First-principles data

Task: estimate the PET-OMAD-S+D3(BJ) (machine-learned potential) result for In₂CuAuTe₄ [No. 121].
Answer: bulk modulus 55 GPa

Q: What does PBEsol give for In₄CuAu [No. 123]?
A: The bulk modulus is 70 GPa.

Q: What does PBEsol give for In₅NP₃As [No. 160]?
A: The bulk modulus is 69 GPa.

Q: What does r²SCAN give for Sc2TiB6 [P6/mmm]?
A: The bulk modulus is 214 GPa.

Task: estimate the rVV10 result for TlVF6 [R-3m].
Answer: bulk modulus 26 GPa

Task: estimate the Stillinger-Weber (force field) result for Zn₂Cd₃Te₅ [No. 160].
Answer: bulk modulus 47 GPa

Task: estimate the PET-OMat-S (machine-learned potential) result for NbAg₂LiSe₃S [No. 8].
Answer: bulk modulus 17 GPa

Q: What does PBEsol give for Sn₂BaO₃ [No. 15]?
A: The bulk modulus is 44 GPa.

Task: estimate the PBEsol result for Al₇Cu₂ [No. 162].
Answer: bulk modulus 85 GPa

Task: estimate the MACE-MPA-0 (machine-learned potential) result for Zn₂GeSiSb₃As [No. 1].
Answer: bulk modulus 51 GPa

Task: estimate the PBEsol result for Au2In2B [Immm].
Answer: bulk modulus 65 GPa

Task: estimate the PBEsol result for In2Al2P3Bi [Amm2].
Answer: bulk modulus 62 GPa

Q: What does PBEsol give for YNaOS [R-3m]?
A: The bulk modulus is 64 GPa.

Task: estimate the PET-OMat-S (machine-learned potential) result for ScYNiSiO₆ [No. 146].
Answer: bulk modulus 163 GPa

Q: What does PET-OMAD-S (machine-learned potential) give for MgZnSn2As4 [I-4]?
A: The bulk modulus is 53 GPa.

Task: estimate the PET-OMAD-S (machine-learned potential) result for CuAg [Fd-3m].
Answer: bulk modulus 132 GPa

Q: What does PBEsol give for Os₂SrO₆ [No. 162]?
A: The bulk modulus is 100 GPa.

Q: What does LDA give for Al2BiSbO8 [Cmmm]?
A: The bulk modulus is 213 GPa.

Task: estimate the SevenNet-0 (machine-learned potential) result for Al₂Cu₃Co [No. 65].
Answer: bulk modulus 137 GPa

Task: estimate the PBEsol result for ZnTlF₃ [No. 221].
Answer: bulk modulus 84 GPa

Q: What does PET-OMat-S (machine-learned potential) give for MoWNbO₉ [No. 156]?
A: The bulk modulus is 143 GPa.

Q: What does PBEsol give for CdPt₃ [No. 123]?
A: The bulk modulus is 219 GPa.

Task: estimate the MACE-MPA-0+D3(BJ) (machine-learned potential) result for BaZnAsH [P3m1].
Answer: bulk modulus 52 GPa

Q: What does PBEsol give for Rh₂YB₂ [No. 70]?
A: The bulk modulus is 188 GPa.

Task: estimate the PET-OMat-S (machine-learned potential) result for InGaAsN [No. 156].
Answer: bulk modulus 68 GPa

Task: estimate the PBEsol result for AuAsTe₄ [No. 12].
Answer: bulk modulus 71 GPa

Task: estimate the PBEsol result for K₄SiGeAs₄ [No. 23].
Answer: bulk modulus 22 GPa

Task: estimate the PET-MAD-S 1.6 (machine-learned potential) result for Zn₃MgSTe₃ [No. 160].
Answer: bulk modulus 48 GPa

Task: estimate the MACE-MPA-0 (machine-learned potential) result for AlB₂P₂As [No. 44].
Answer: bulk modulus 96 GPa

Q: What does PET-MAD-S 1.6 (machine-learned potential) give for HgSrKSb [No. 216]?
A: The bulk modulus is 26 GPa.

Q: What does PBEsol give for GaSrCsCl₆ [No. 149]?
A: The bulk modulus is 14 GPa.

Task: estimate the MACE-MPA-0 (machine-learned potential) result for Ga₂Cd₂O₅ [No. 160].
Answer: bulk modulus 128 GPa